{"formula": "Si(110), with one H on each top Si atom, then modified (added HF: 2.4 per nm²)", "case": "recoil ejection of SiF3 from the surface, kick along the outward normal to the group SiF3 as a whole, which has 1 Si-Si bond to the surface and whose Si lies 0.95 Å below the highest atom, 1.25 nm² cell at 0 K, one trajectory after a recoil of 5.433 eV", "xc": "r2SCAN molecular dynamics", "greatest force pulling the SiF3 back [eV/Å]": 2.29, "rise of the SiF3 at the greatest force [Å]": 1.02, "angle of its flight from the normal (as the SiF3 comes clear) [degrees]": 11, "kinetic energy of its lateral motion (as the SiF3 comes clear) [eV]": 0.03, "kinetic energy of its rotation and vibration (as the SiF3 comes clear) [eV]": 0.04, "kinetic energy of the slab (as the SiF3 comes clear) [eV]": 0.49}